Calculated properties

According to HSE06 on r2SCAN geometries, an O atom (bonded to 3 In and 1 Ga at 2.02 to 2.60 Å) in amorphous In-Ga-O with In:Ga = 3:1 (quenched, defect-free, sample ID 7) (remark: such values missed their lab check; a learned potential made the glass) has a ¹⁷O quadrupole coupling C_Q (eQV_zz/h) of 3.62 MHz.
At the DD-r2SCAN level, Ge on Si's site next to a vacancy of Si in 4H-SiC in P63mc (on the quasi-cubic site of Si and the quasi-cubic site of Si, net spin 2 μB at charge -2 and 1 μB at charge -3) (remark: the spin is unsure; the pair isn't bound at some charges; such values missed their lab check) shows a vertical transition energy for radiative electron capture, initial charge state -2 of 0.26 eV, an optical ionization energy (vertical) for electron detrapping from charge -3 of 1.00 eV, a vertical luminescence energy for valence-band hole capture, initial defect charge -3 of 2.51 eV and a vertical valence-band-to-defect transition energy, initial charge -2 of 3.24 eV.
At the r2SCAN level, a substitutional Bi impurity at the Li site in ferroelectric lithium niobate shows a closest bismuth–oxygen distance, charge state +4 of 2.07 Å, an off-center distance of the Bi dopant, charge state +4 of 0.05 Å, a closest bismuth–oxygen distance, charge state +2 of 2.25 Å and an off-center distance of the Bi dopant, charge state +2 of 0.33 Å.
At the optB88-vdW//rev-vdW-DF2 level, cyclo[CH<sub>2</sub>CHCHCHCHCH] on Ru(10-15) at a preadsorbed O coverage of 11.8 nm⁻² (1.35 nm² surface supercell) (remark: the same calculation in rev-vdW-DF2 missed its lab check on clean surfaces; an adsorbed state may be short-lived; the search may have missed a lower arrangement of the layer) shows a formation energy (reference species: CH<sub>4</sub>(g), H<sub>2</sub>(g)) of 5.70 eV and an adsorption energy difference from the bare surface (positive if weaker) of 1.91 eV.
According to HSE06-D3(BJ)//r2SCAN+rVV10 with a CCSD(T) cluster correction, the reaction O-InMe2* + MeNH2 → O-InMe(NHMe)* + CH4 (co-reactant's ligand exchange; following O-H* + InMe3 → O-InMe2* + CH4; the grafted In is bonded to one O and one OH of the surface) on low-cristobalite SiO<sub>2</sub>(101) carrying 4.9 single (Q³) SiOH groups per 100 Å² (1.63 nm² surface cell) (remark: r2SCAN+rVV10 missed its lab check on barriers) has an activation energy from the adsorbed state of 1.40 eV and a ΔE‡ relative to separated reactants of 0.34 eV.
At the r2SCAN+rVV10 with PBEsol's Born charges and ε∞ level, (La, Na) co-doped CaTiO<sub>3</sub> perovskite (1 La and 1 Na on Ca sites per 8 f.u.) (lowest-energy configuration found, zero stress, space group Pm, pseudocubic axes a ≤ b ≤ c, single-domain response at 0 K and constant strain) (remark: this method missed its lab check; the perovskite cell's tilts and polarity may come from its cation order; the cell is polar, so this may be a frozen ferroelectric's response; its force constants are noisier than usual; r2SCAN+rVV10 overestimates undoped CaTiO3's permittivity) shows a min. principal dielectric constant (static) of 90.0, a principal static dielectric constant ε<sub>2</sub> (ε<sub>1</sub> ≤ ε<sub>2</sub> ≤ ε<sub>3</sub>) of 158 and an ε<sub>static</sub> (largest eigenvalue) of 296.
At the r2SCAN level, an O atom (bonded to 2 In and 1 Ga at 1.85 to 2.09 Å) in amorphous In-Ga-O with In:Ga = 1:2 (quenched, defect-free, sample ID 8) (remark: such values missed their lab check; a learned potential made the glass) shows a ¹⁷O quadrupole coupling C_Q (eQV_zz/h) of 5.89 MHz and an asymmetry η<sub>Q</sub> of the quadrupole coupling tensor of 0.37.
At the HSE06-D3(BJ)//r2SCAN+rVV10 level, the etch step (*Ge)(*Si)(*SiH)GeF + HF(g) → (*Si)(*SiH)GeF2 + *GeH (HF breaking the Ge-Ge back bond) on Si0.5Ge0.5(100)-(2×1), with one H on each dimer atom (at the Ge that starts bonded to F at 1.77, Si at 2.40, Si at 2.47 and Ge at 2.44 Å, whose 2.44 Å bond breaks, 1.22 nm² cell) (remark: its k-points omit Γ, so the gap may be too wide; one random arrangement of the alloy) shows a calculated thin-slab bandgap (before the etch step, surface states included) of 2.04 eV, an energy of the highest occupied state of the initial slab, referenced to vacuum of -5.60 eV, a position of the slab's lowest empty level prior to reaction, with the vacuum level set to zero of -3.56 eV, a calculated E<sub>g</sub> of the thin slab at the TS, surface states included of 1.92 eV and a calculated E<sub>g</sub> of the thin slab with adsorbed products, surface states included of 2.16 eV.
At the ωB97X-D3(BJ) level, the oxidative addition (OA) of gaseous H<sub>2</sub>S to gaseous Rh(acac)(CO) giving gaseous RhH(acac)(SH)(CO) (acac: acetylacetonate) shows a q<sub>Hirshfeld</sub>(Rh) in the product of 0.39 e.
According to RPBE on r2SCAN geometries, a substitutional Cd impurity at the Ti site in cubic titanium nitride in Fm-3m (chemical potentials bounded by the elemental phases or spontaneous vacancy formation, competing compounds not considered) (remark: not checked against measurements) has a solution energy of Cd under Ti-rich conditions, relative to bulk Cd of 4.99 eV and a solution energy of Cd under N-rich conditions, relative to bulk Cd of 3.22 eV.
At the PBEsol level, N diffusion along the coincidence interface of Rh(111) with bcc Ta(110) (matched at 6:5 surface cells, rotated by 19.5°, Ta strained by -0.4% and -2.4%) (remark: the same calculation in r2SCAN missed its lab check; an idealized interface; the defect probably lies lower away from the interface; a lower state lies just beyond the searched zone) shows a relative stability of the N interstitial (energy above the lowest-energy N state there) of 0.00 eV.
At the DD-PBE0 on HSE06 geometries level, a substitutional Mn impurity at the Hf site in ordered Hf<sub>0.5</sub>Zr<sub>0.5</sub>O<sub>2</sub> in Pc (polar orthorhombic phase, Hf and Zr in alternate (001) planes, charge -1, spin 2, about C1 symmetry, nucleus: O with 1 Mn at 1.93 Å, 1 Hf at 2.14 Å and 1 Zr at 2.19 Å, 1.93 Å from the atom with the most spin) shows an isotropic part of the ¹⁷O hyperfine tensor of 0.64 MHz, a uniaxial hyperfine constant b of the oxygen-17 nucleus (A∥ = a + 2b) of 2.30 MHz, a nuclear quadrupole coupling constant of ¹⁷O of -3.70 MHz and a net unpaired spin inside the atomic Voronoi polyhedron of 0.009 electrons.
According to r2SCAN, cubic nickel monoaluminide in Pm-3m (relaxed [100] tensile loading at a fixed hydrostatic pressure of −2 GPa, stress and strain measured from equilibrium at that pressure) has a lowest phonon frequency at 35% tensile strain (small-supercell wavevectors, translational modes excluded, negative if imaginary) of 1.90 THz and a lowest phonon frequency at 37.5% tensile strain (small-supercell wavevectors, translational modes excluded, negative if imaginary) of 1.02 THz.
According to HSE06, F on O's site next to Zr on Hf's site in monoclinic HfO2 in P21/c (charge 0, spin 1/2, on the O site with 3 Hf at a mean 2.08 Å, about C1 symmetry, nucleus: Hf with 7 O at 2.03 to 2.25 Å, 3.37 Å from the atom with the most spin) (remark: hardly checked against measurements for such a metal; the isotropic part lacks core polarization) has a principal component of A(¹⁷⁷Hf) with the smallest absolute value of -4.03 MHz, a hafnium-177 hyperfine interaction tensor eigenvalue with the middle absolute value of -5.27 MHz and a ¹⁷⁷Hf A-tensor eigenvalue of largest magnitude of -6.19 MHz.
According to harmonic transition-state theory on optB88-vdW//rev-vdW-DF2, the dissociation of adsorbed N<sub>2</sub>H<sub>4</sub> into adsorbed NH<sub>2</sub>NH and H on CO-precovered Mo(110) (7.1 CO per nm²) (1.12 nm² surface supercell) (remark: the same calculation in rev-vdW-DF2 missed its lab check on clean surfaces' barriers) has a log10(k<sub>1</sub>/s⁻¹), forward step, T = 200 °C of 4.4, a log10(k<sub>1</sub>/s⁻¹), forward step, T = 300 °C of 6.0, a log10(k<sub>1</sub>/s⁻¹), forward step, T = 400 °C of 7.1 and a log10(k<sub>rev</sub>/s⁻¹) at 300 °C, per site at unit coverages of -1.3.
According to HSE06, interstitial Mn in Ga3AlP4 in P-43m (an ordered alloy) (remark: a lower state may be missing; this method missed its lab check on levels) has a FWHM at 300 K of the luminescence from hole capture by a centre of charge +1 of 0.22 eV.